[HSE06@PBE] monoclinic WMoS2Se2 (space group No. 8), nanosheet, 1-layer: electron affinity χ = 3.3 eV
[LDA+SOC] Ga2TeS (space group R3m), sheet, 1 layer (remark: doubtful): electron affinity χ = 4.8 eV
[rSCAN] trigonal BeZnO2 (space group No. 156), (11-20) surface, film thickness 7.4 Å: electron affinity χ = 3.4 eV
[PBEsol] rhombohedral GaAlO3 (space group No. 161), (11-20) surface, film thickness 4.9 Å: electron affinity χ = 4.8 eV
[RPBE] rock-salt ScN (space group Fm-3m), (110) surface, 6.4 Å film: electron affinity χ = 2.3 eV
[PBE] RbO3Cl (space group R3m), (11-20) surface, 6.1 Å film: electron affinity χ = 1.2 eV
[HSE06] ZrSnS2Se2, nanosheet (remark: doubtful): electron affinity χ = 6.0 eV
[PBE] CdIn4As4S (space group R3m), (11-20) surface, 8.7 Å film: electron affinity χ = 4.2 eV
[rVV10] orthorhombic AlGa2N3 (space group No. 42), nanosheet, 1-layer: electron affinity χ = 3.1 eV
[PBE+D3(BJ)] rhombohedral ZnSiCS (space group No. 160), (11-20) surface, film thickness 9.9 Å: electron affinity χ = 3.8 eV
[HSE06] tetragonal SnGeO4 (space group No. 113), (100) surface, film thickness 4.7 Å: electron affinity χ = 5.5 eV
[PBE+D3(BJ)] GeSiO4 (space group Cmmm), (100) surface, 12.1 Å film: electron affinity χ = 5.1 eV